Computed values

According to PBEsol on r²SCAN+rVV10 geometries, a free-standing slab model of the anatase (I41/amd) TiO2 (101) surface containing 4 cation layers (2×1 supercell, 1 H2O adsorbed on each surface per 39 Å² cell) (remark: not checked against measurements; these methods wrongly put other TiO2 phases below rutile) has an energy relative to the bulk rutile (P42/mnm) phase and free H2O at 0 K of 7.2 meV per cation and an energy of the crystal that it was cut from relative to the bulk rutile (P42/mnm) phase of -63.4 meV per cation.